Calculated properties

## C$_{8}$H$_{12}$N$_{6}$NiO$_{6}$ in P2$_{1}$/c
hybrid DFT (HSE06) results
calculated bandgap: 5.22 eV

## Ba$_{2}$Ag$_{3}$Ga in Imm2
DFT (r2SCAN) results
calculated bandgap: 0.00 eV